| compound | space group | case | method | remark | result |
|---|---|---|---|---|---|
| Ti2WZr2C5 | R3m, rhombohedral | Hf atom occupying a Zr lattice site (Hf_Zr) (site 1 of 2), 1-in-8 replacement | HSE06 | - | substitutional energy -0.16 eV |
| Pt3MnSr2Si4 | C222, orthorhombic | Cu atom occupying a Pt lattice site (Cu_Pt) (4-fold site), 1-in-9 replacement | PBEsol | - | electronic DOS in a window of about ±0.4 eV centered on the Fermi energy 0.520 states/eV per atom; spin polarization near E_F -6.60 %; total magnetization of the cell 8.484 Bohr magnetons; highest spin moment of any atom 2.870 Bohr magnetons |
| GaTi6Si | P-6m2, hexagonal | neutral Ti vacancy (V_Ti) (site 2 of 2), pure-element reservoirs, 24-atom supercell | r2SCAN-L | doubtful: it includes the strain energy of another functional's geometry | defect formation energy 1.63 eV |
| GaSr3O | Pm-3m, cubic | - | OFR2 | - | electronic DOS in a window of about ±0.4 eV centered on the Fermi energy 0.695 states/eV per atom |